Calculated properties

hybrid DFT (HSE06) run on Pt2Cu [Cmcm], (001) surface, 9.7 Å film finished: density of states within about 0.2 eV of the Fermi level = 0.522 states/eV per atom
DFT-LDA run on Ag4 Ca5 Zn1 [P4/mmm, No. 123], (101) surface, 7.2 Å thick finished: density of states within about 0.2 eV of the Fermi level = 0.629 states/eV per atom
hybrid DFT (HSE06) run on Al3 Ga2 Ru1 Sc3 [P-62m, No. 189], (10-10) surface, 22.9 Å thick finished: density of states within about 0.2 eV of the Fermi level = 0.437 states/eV per atom
DFT (PBEsol) run on Ba2 Ir1 Ni1 Zn6 [R-3m, No. 166], (10-10) surface, 7.6 Å thick finished: density of states within about 0.2 eV of the Fermi level = 0.466 states/eV per atom
hybrid DFT (HSE06) run on Au1 Ba2 O4 [I4/mmm, No. 139], (001) surface, 6.4 Å thick finished: density of states within about 0.2 eV of the Fermi level = 0.051 states/eV per atom
PBEsol+D3(BJ) run on NpAl4 [Imma], (100) surface, 8.8 Å film (remark: not the ground state; doubtful) finished: density of states within about 0.2 eV of the Fermi level = 1.875 states/eV per atom, spin polarisation near the Fermi level = 67.79 %
GAM run on ordered Zr0.5Ti0.5B2 [P6/mmm, No. 191] finished: density of states within about 0.2 eV of the Fermi level = 0.118 states/eV per atom
MS-PBEl run on In1 Mg1 Pt2, (100) slab, ~8 Å slab cut parallel to {110} of the tetragonal parent structure, with Al occupying the outermost In sites finished: density of states within about 0.2 eV of the Fermi level = 0.427 states/eV per atom